DFT results

[r²SCAN with HSE06's shift] a-Ge₁₀As₁₉Te₂₁Se₅₀ (at.%) (remark: a learned potential made the glass; this method failed a lab check: Tauc gap, between like materials): calculated optical band gap E_g from the Tauc plot = 1.205 eV
[r²SCAN with HSE06's shift] a-(Ta₂O₅)₀.₄₃₉(MgO)₀.₅₆₁ (remark: a learned potential made the glass): calculated optical band gap E_g from the Tauc plot = 4.875 eV, real part of the refractive index at 633 nm = 1.995
[r²SCAN with HSE06's shift] a-(Ta₂O₅)₀.₃₉₁(HfO₂)₀.₅₅₁(Al₂O₃)₀.₀₅₈ (remark: a learned potential made the glass): calculated optical band gap E_g from the Tauc plot = 4.843 eV, real part of the refractive index at 633 nm = 2.053
[r²SCAN with HSE06's shift] a-(TiO₂)₀.₄₅(BaO)₀.₃₆₇(Nb₂O₅)₀.₁₈₃ (remark: a learned potential made the glass): calculated optical band gap E_g from the Tauc plot = 4.475 eV, real part of the refractive index at 633 nm = 2.040
[r²SCAN with HSE06's shift] a-(Ta₂O₅)₀.₂₇₅(SiO₂)₀.₃₇₆(HfO₂)₀.₂₈₂(Al₂O₃)₀.₀₆₇ (remark: a learned potential made the glass): calculated optical band gap E_g from the Tauc plot = 4.979 eV, real part of the refractive index at 633 nm = 1.874
[r²SCAN with HSE06's shift] a-B0.58Si0.2Al0.16P0.06Ox (remark: a learned potential made the glass): calculated optical band gap E_g from the Tauc plot = 7.558 eV, real part of the refractive index at 633 nm = 1.483
[r²SCAN with HSE06's shift] a-Ge₃₈Sb₂₈Te₃₄ (at.%) (remark: a learned potential made the glass; this method failed a lab check: Tauc gap, between like materials): calculated optical band gap E_g from the Tauc plot = 0.304 eV
[r²SCAN with HSE06's shift] amorphous Al37Ca32B31 oxynitride with 7% N (remark: a learned potential made the glass): calculated optical band gap E_g from the Tauc plot = 5.663 eV, real part of the refractive index at 633 nm = 1.670
[r²SCAN with HSE06's shift] amorphous Nb35La34Zr31 oxide (remark: a learned potential made the glass): calculated optical band gap E_g from the Tauc plot = 4.614 eV, real part of the refractive index at 633 nm = 2.128
[r²SCAN with HSE06's shift] a-Si₀.₇₁Ca₀.₂₉O₀.₇₈N₀.₆₂ (remark: a learned potential made the glass): calculated optical band gap E_g from the Tauc plot = 4.988 eV, real part of the refractive index at 633 nm = 1.779
[r²SCAN with HSE06's shift] a-(HfO₂)₀.₅₂(ZrO₂)₀.₃₁(SiO₂)₀.₁₇ (remark: a learned potential made the glass): calculated optical band gap E_g from the Tauc plot = 5.458 eV, real part of the refractive index at 633 nm = 2.018
[r²SCAN with HSE06's shift] a-(HfO₂)₀.₆₁₁(Nb₂O₅)₀.₁₆₈(SiO₂)₀.₁₉₂(Al₂O₃)₀.₀₃ (remark: a learned potential made the glass): calculated optical band gap E_g from the Tauc plot = 4.468 eV, real part of the refractive index at 633 nm = 2.002
[r²SCAN with HSE06's shift] a-(Ta₂O₅)₀.₄₅₇(HfO₂)₀.₄₅(Al₂O₃)₀.₀₉₃ (remark: a learned potential made the glass): calculated optical band gap E_g from the Tauc plot = 4.826 eV, real part of the refractive index at 633 nm = 2.053
[r²SCAN with HSE06's shift] a-Al₀.₅₈Sr₀.₄₂O₀.₆₂N₀.₄₅ (remark: a learned potential made the glass): calculated optical band gap E_g from the Tauc plot = 3.196 eV, real part of the refractive index at 633 nm = 1.939
[r²SCAN with HSE06's shift] a-Ge₁₄Te₁₁Se₇₅ (at.%) (remark: a learned potential made the glass; this method failed a lab check: Tauc gap, between like materials): calculated optical band gap E_g from the Tauc plot = 1.421 eV
[r²SCAN with HSE06's shift] a-(HfO₂)₀.₈₁₇(La₂O₃)₀.₁₃(Sc₂O₃)₀.₀₅₃ (remark: a learned potential made the glass): calculated optical band gap E_g from the Tauc plot = 5.379 eV, real part of the refractive index at 633 nm = 2.104
[r²SCAN with HSE06's shift] a-(Al₂O₃)₀.₅₁(B₂O₃)₀.₄₉ (remark: a learned potential made the glass): calculated optical band gap E_g from the Tauc plot = 6.682 eV, real part of the refractive index at 633 nm = 1.574
[r²SCAN with HSE06's shift] amorphous Ge34S37Te29 (remark: a learned potential made the glass; this method failed a lab check: Tauc gap, between like materials): calculated optical band gap E_g from the Tauc plot = 1.111 eV
[r²SCAN with HSE06's shift] a-(HfO₂)₀.₇₈₄(ZrO₂)₀.₁₈₆(Y₂O₃)₀.₀₃₁ (remark: a learned potential made the glass): calculated optical band gap E_g from the Tauc plot = 5.274 eV, real part of the refractive index at 633 nm = 2.122
[r²SCAN with HSE06's shift] a-Si₃₈Se₆₂ (at.%) (remark: a learned potential made the glass; this method failed a lab check: Tauc gap, between like materials): calculated optical band gap E_g from the Tauc plot = 2.511 eV
[r²SCAN with HSE06's shift] a-Al₀.₅₁Si₀.₂₉B₀.₂O₁.₃₉N₀.₁₇ (remark: a learned potential made the glass): calculated optical band gap E_g from the Tauc plot = 5.961 eV, real part of the refractive index at 633 nm = 1.621
[r²SCAN with HSE06's shift] a-(SnO₂)₀.₄₃₈(ZnO)₀.₃₇₉(Al₂O₃)₀.₁₈₃ (remark: a learned potential made the glass): calculated optical band gap E_g from the Tauc plot = 2.893 eV, real part of the refractive index at 633 nm = 1.927
[r²SCAN with HSE06's shift] a-(Ta₂O₅)₀.₃₁₅(Al₂O₃)₀.₂₉₈(ZrO₂)₀.₃₈₇ (remark: a learned potential made the glass): calculated optical band gap E_g from the Tauc plot = 4.874 eV, real part of the refractive index at 633 nm = 1.981
[r²SCAN with HSE06's shift] a-Ge₁₅As₉Se₆₉S₇ (at.%) (remark: a learned potential made the glass; this method failed a lab check: Tauc gap, between like materials): calculated optical band gap E_g from the Tauc plot = 1.788 eV
[r²SCAN with HSE06's shift] amorphous Sc37Al36Hf27 oxide (remark: a learned potential made the glass): calculated optical band gap E_g from the Tauc plot = 5.789 eV, real part of the refractive index at 633 nm = 1.950
[r²SCAN with HSE06's shift] amorphous Zr84Al16 oxide (remark: a learned potential made the glass): calculated optical band gap E_g from the Tauc plot = 5.252 eV, real part of the refractive index at 633 nm = 2.113
[r²SCAN with HSE06's shift] a-(HfO₂)₀.₅₈₈(SiO₂)₀.₂₄₇(ZrO₂)₀.₁₃₄(Al₂O₃)₀.₀₃₁ (remark: a learned potential made the glass): calculated optical band gap E_g from the Tauc plot = 5.599 eV, real part of the refractive index at 633 nm = 1.929
[r²SCAN with HSE06's shift] a-(HfO₂)₀.₄₃₇(ZrO₂)₀.₄₁₄(Ta₂O₅)₀.₁₄₉ (remark: a learned potential made the glass): calculated optical band gap E_g from the Tauc plot = 4.808 eV, real part of the refractive index at 633 nm = 2.159
[r²SCAN with HSE06's shift] a-(Ta₂O₅)₀.₇(Bi₂O₃)₀.₃ (remark: a learned potential made the glass): calculated optical band gap E_g from the Tauc plot = 4.282 eV, real part of the refractive index at 633 nm = 2.199
[r²SCAN with HSE06's shift] a-(HfO₂)₀.₅₁(TiO₂)₀.₃₉(ZrO₂)₀.₁ (remark: a learned potential made the glass): calculated optical band gap E_g from the Tauc plot = 4.280 eV, real part of the refractive index at 633 nm = 2.201
[r²SCAN with HSE06's shift] a-(Nb₂O₅)₀.₂₆₅(TiO₂)₀.₅₂₉(Ta₂O₅)₀.₂₀₆ (remark: a learned potential made the glass): calculated optical band gap E_g from the Tauc plot = 4.177 eV, real part of the refractive index at 633 nm = 2.219
[r²SCAN with HSE06's shift] a-Si-Al-B-O-N (cation ratio Si:Al:B = 82:11:7, N/(N+O) = 0.8) (remark: a learned potential made the glass): calculated optical band gap E_g from the Tauc plot = 4.490 eV, real part of the refractive index at 633 nm = 1.963